Simulation summary

formula	symmetry	case	theory	remark	result
C49-TiSi2	-	Ag_Si (12-fold site), 1 of 20 replaced	r²SCAN-L	doubtful: it includes the strain energy of another functional's geometry	substitutional energy 1.21 eV
Hf2NbCN2	No. 107	Zr_Hf (next to 4 C and 2 N), 1 of 10 replaced	HSE06	-	DOS within ~0.4 eV of EF 0.256 states/eV per atom